DFT results

Crystal  Space group  Case  Theory  Total magnetic moment per cell [Bohr magnetons]  Largest local magnetic moment (spin contribution) [Bohr magnetons]
KAuF4  I4/mcm  neutral F interstitial, 24-atom cell  PBE  1  0.406